With r2SCAN+rVV10, we obtain for fcc gold(110) on top of α-Nd2S3(101) (remark: this method failed a lab check: work of separation) an interfacial work of separation of 1.10 J/m². With r2SCAN+rVV10, we obtain for orthorhombic bismuth indate (110) on top of cubic lead sulfide (100) an interfacial work of separation of 0.587 J/m², a shortest nearest-neighbour distance across the interface of 2.38 Å and an interface dipole of -0.318 eV. Calculations on P-6m2 MoP(10-11) on Cmcm SnSe(010) with r2SCAN+rVV10 (remark: this method failed a lab check: work of separation) yield an interfacial work of separation of 1.51 J/m². With r2SCAN+rVV10, we obtain for orthorhombic Ru2Si(001) on top of tetragonal Pd4Se(001) an interfacial work of separation of 3.83 J/m², a shortest nearest-neighbour distance across the interface of 2.32 Å and a ΔΦ (Ru2Si relative to Pd4Se) of -0.0464 eV. Calculations on monoclinic tantalum triselenide (001) on top of rhombohedral KLaTe2(10-14) with r2SCAN+rVV10 (remark: this method failed a lab check: work of separation) yield an interfacial work of separation of 0.389 J/m². Calculations on rhombohedral antimony telluride (0001) on top of cubic silicon(110), lattice match 3 with r2SCAN+rVV10 yield an interfacial work of separation of 0.926 J/m², a shortest nearest-neighbour distance across the interface of 2.59 Å and an interface dipole of -0.114 eV. Calculations on P42/nmc HfO2(001) on P4mm BaTiO3(100) with r2SCAN+rVV10 yield an interfacial work of separation of 1.60 J/m², a shortest nearest-neighbour distance across the interface of 1.92 Å and an interface dipole of 0.717 eV. Calculations on C40 niobium digermanide (10-10) on top of tetragonal AgLaOS(102) with r2SCAN+rVV10 (remark: this method failed a lab check: work of separation) yield an interfacial work of separation of 1.65 J/m².